LaPdCd2 (Cmcm), (112) surface, ending in PdCd over LaCd / r²SCAN / tensile surface stress averaged over directions 0.7 N/m
trigonal BiGaTeO₆ (No. 149), V_O center / HSE (remark: further charges may be stable) / transition level above valence band (+2/0) 1.26 eV / transition level below conduction band (+2/0) 2.32 eV